DFT results

a slab model of the orthorhombic Pca21 ZrO$_2$ (001) surface (free-standing, 6 cation layers) (polar axis c, each side gains 2 H$_2$O for every 27 Å² cell, face names follow the film's polarization when cut) was studied in r2SCAN+rVV10 (remark: not checked against measurements; the film left that phase as it relaxed, and what it became depends on the search), where its effective coordination number in cation layer 1, counted from the positively polarized surface equals 6.7, its effective coordination number in cation layer 2, counted from the positively polarized surface equals 6.7, its effective coordination number in cation layer 3, counted from the positively polarized surface equals 6.7, its effective coordination number in cation layer 4, counted from the positively polarized surface equals 6.7, its effective coordination number in cation layer 5, counted from the positively polarized surface equals 6.7 and its effective coordination number in cation layer 6, counted from the positively polarized surface equals 6.7.
a substrate-free HfO$_2$ film 6 cation layers thick, cut parallel to the (001) plane of the antipolar Pbca crystal (indexing cell: 10.0 × 5.2 × 5.0 Å, adsorbates: none) was studied in r2SCAN+rVV10 (remark: not checked against measurements), where its layer-resolved ECoN averaged over both slab faces, cation layer 1 from the surface equals 5.6, its layer-resolved ECoN averaged over both slab faces, cation layer 2 from the surface equals 6.7 and its layer-resolved ECoN averaged over both slab faces, cation layer 3 from the surface equals 6.8.
a slab model of the orthorhombic Pca21 Hf$_{0.5}$Zr$_{0.5}$O$_2$ (001) surface (free-standing, 6 cation layers) (P ∥ c, alternating Hf/Zr planes, 1×2 cell, 1 OH⁻ (+ face) and 1 H⁺ (− face) adsorbed per 53 Å²) was studied in r2SCAN+rVV10 (remark: not checked against measurements), where its effective coordination number in cation layer 1, counted from the positively polarized surface equals 5.2, its effective coordination number in cation layer 2, counted from the positively polarized surface equals 6.8, its effective coordination number in cation layer 3, counted from the positively polarized surface equals 6.4, its effective coordination number in cation layer 4, counted from the positively polarized surface equals 6.7, its effective coordination number in cation layer 5, counted from the positively polarized surface equals 6.6 and its effective coordination number in cation layer 6, counted from the positively polarized surface equals 5.4.